YCu2O4 [I41/a], (110) surface, ending in half a plane of Y over O; r²SCAN; outward shift δz of outer Y atoms with respect to mid-slab -0.23 Å
Pt5Ga3 [Cmmm], (221) surface, ending in PtGa over Pt3Ga; r²SCAN; outward shift δz of outer Ga atoms with respect to mid-slab -0.01 Å; outward shift δz of outer Pt atoms with respect to mid-slab -0.20 Å
ScMn2Ga5(103) surface [I4/mmm, No. 139], terminated by half a layer of Ga over half a layer of Sc, half a layer of Ga and Mn; r²SCAN; outward shift δz of outer Ga atoms with respect to mid-slab 0.04 Å
C8H9CoNO6(100) surface [P-1, No. 2], terminated by H (out of CH) over O, H, H, O, H, HN, O, CoH, C (out of CH) and HO; r²SCAN+rVV10; outward shift δz of outer H atoms with respect to mid-slab -0.51 Å
Sr2Ga2S5(100) surface [Pbca, No. 61], terminated by half a layer of Sr2S2 over S; r²SCAN; outward shift δz of outer Sr atoms with respect to mid-slab -0.29 Å; outward shift δz of outer S atoms with respect to mid-slab -0.14 Å
Tb2CuGe4O12(111) surface [P-1, No. 2], terminated by GeO over O; r²SCAN; outward shift δz of outer Ge atoms with respect to mid-slab -0.46 Å; outward shift δz of outer O atoms with respect to mid-slab -0.26 Å
CdZnTe2(010) surface [Cm, No. 8], terminated by CdZnTe2 over CdZnTe2; r²SCAN+rVV10; outward shift δz of outer Zn atoms with respect to mid-slab -0.61 Å; outward shift δz of outer Cd atoms with respect to mid-slab -0.52 Å
rocksalt VN(111) surface [Fm-3m, No. 225], terminated by half a layer of V over N; r²SCAN; outward shift δz of outer V atoms with respect to mid-slab -0.40 Å
double perovskite Ca2MgWO6(10-1) surface, terminated by O over O; r²SCAN; outward shift δz of outer O atoms with respect to mid-slab -0.05 Å
ScGaO3 [C2/c], (001) surface, ending in 3 O over Ga; r²SCAN; outward shift δz of outer O atoms with respect to mid-slab -0.07 Å
GdMg2 [Fd-3m], (100) surface, ending in half a plane of Mg over Gd; r²SCAN; outward shift δz of outer Mg atoms with respect to mid-slab -0.12 Å
RbCeTe2 [R-3m], (10-14) surface, ending in Te over RbCe; r²SCAN+rVV10; outward shift δz of outer Te atoms with respect to mid-slab 0.03 Å
rhombohedral V2O3(10-11) surface, terminated by O over V, O and V; r²SCAN; outward shift δz of outer O atoms with respect to mid-slab 0.02 Å
SrCu2(BO3)2(001) surface [I-42m, No. 121], terminated by half a layer of Sr over CuO; r²SCAN; outward shift δz of outer Sr atoms with respect to mid-slab -0.23 Å
Heusler Co2FeSi(110) surface, terminated by Co2FeSi over Co2FeSi; r²SCAN; outward shift δz of outer Co atoms with respect to mid-slab -0.09 Å; outward shift δz of outer Fe atoms with respect to mid-slab 0.01 Å; outward shift δz of outer Si atoms with respect to mid-slab 0.00 Å
Y10Ge3Sb3 [P-62m], (10-10) surface, ending in GeSb over 2 Y; r²SCAN; outward shift δz of outer Ge atoms with respect to mid-slab -0.15 Å; outward shift δz of outer Sb atoms with respect to mid-slab 0.11 Å
SrGa2(P2O7)2 [P-1], (112) surface, ending in O over half a plane of O and O; r²SCAN; outward shift δz of outer O atoms with respect to mid-slab 0.55 Å
Ca3Ga2P4(110) surface [C2/c, No. 15], terminated by P over Ga; r²SCAN; outward shift δz of outer P atoms with respect to mid-slab 0.15 Å
UCo(100) surface [I213, No. 199], terminated by Co over U; r²SCAN; outward shift δz of outer Co atoms with respect to mid-slab -0.25 Å
GaTaF6 [Fm-3m], (100) surface, ending in F over GaTaF4; r²SCAN; outward shift δz of outer F atoms with respect to mid-slab -0.36 Å
ErFe2Ge2(001) surface [I4/mmm, No. 139], terminated by half a layer of Er over Ge; r²SCAN; outward shift δz of outer Er atoms with respect to mid-slab -0.39 Å
TaTe2(001) surface [C2/m, No. 12], terminated by 2 Te over Ta; r²SCAN+rVV10; outward shift δz of outer Te atoms with respect to mid-slab 0.01 Å
LaRhIn2(112) surface [Cmcm, No. 63], terminated by In over Rh; r²SCAN; outward shift δz of outer In atoms with respect to mid-slab 0.06 Å
Ba3Ti2O7(110) surface [Fmm2, No. 42], terminated by half a layer of O over BaO, half a layer of O and Ti; r²SCAN; outward shift δz of outer O atoms with respect to mid-slab -0.24 Å